DFT results

ZnTe in F-43m, Ge substituting for Te, 1 in 16
functional: r2SCAN meta-GGA
remark: doubtful: the moment doesn't fit the electron count, so bands are partly filled on this k-mesh
computed maximum gap around the Fermi energy: 1.489 eV
computed E_LUMO − E_HOMO: 0.000 eV
experimental value: undoped ZnTe (F-43m): band gap 2.26 eV (298 K)

trigonal zirconium ruthenium iodide ZrRuI6 in P31m, no. 157
functional: rVV10
computed maximum gap around the Fermi energy: 1.006 eV
computed E_LUMO − E_HOMO: 1.006 eV

triclinic RhSi3As2 in P1, no. 1
functional: r2SCAN-L
remark: doubtful: the k-points may have missed a band edge, or a crossing of bands
computed maximum gap around the Fermi energy: 0.617 eV
computed E_LUMO − E_HOMO: 0.617 eV

rhombohedral InAl3As3Sb in R3m, no. 160, neutral As-on-Sb antisite (AsSb), supercell size: 32 atoms
functional: HSE06 hybrid DFT
computed maximum gap around the Fermi energy: 1.243 eV
computed E_LUMO − E_HOMO: 1.243 eV

tetragonal cesium lithium manganese telluride CsLiMnTe2 in I-4m2, no. 119, neutral interstitial Mn (Mn_i), supercell size: 45 atoms
functional: DD-r2SCANH
remark: not the ground state
computed maximum gap around the Fermi energy: 1.268 eV
net spin magnetisation per cell: 48 μ_B
largest atomic spin magnetic moment: 4.502 μ_B

monoclinic KMo2O2Cl7 in C2/c, no. 15, Se substituting for Cl (SeCl) (site 4 of 4), sublattice concentration 1/14
functional: PBEsol0
computed maximum gap around the Fermi energy: 3.077 eV
computed E_LUMO − E_HOMO: 3.077 eV
net spin magnetisation per cell: 3 μ_B
largest atomic spin magnetic moment: 0.455 μ_B

K2YSbS4 in P2/m, neutral Y-on-K antisite (site 1 of 2), 32-atom cell
functional: r2SCAN meta-GGA
remark: doubtful: the moment doesn't fit the electron count, so bands are partly filled on this k-mesh
computed maximum gap around the Fermi energy: 1.295 eV
computed E_LUMO − E_HOMO: 0.000 eV

monoclinic indium aluminum nitride InAl7N8 in Pm, no. 6
functional: RS-DDH
computed maximum gap around the Fermi energy: 4.464 eV
computed E_LUMO − E_HOMO: 4.464 eV